DFT results

compound; symmetry; functional; remark; energy of mixing from ZrNi4Ga and ZrCu4Ga in the F-43m structure [meV/atom]
rhombohedral ZrCuNi3Ga; R3m; WC; doubtful: it includes the strain energy of another functional's geometry; -6.956